First-principles data

Calculations on hexagonal BaCr2ReO6 (#182) with PBEsol with spin-orbit coupling, self-consistent yield a self-consistent anisotropy constant K in PBEsol of 11.63 MJ/m³ and a self-consistent anisotropy energy per magnetic atom in PBEsol of 3.514 meV.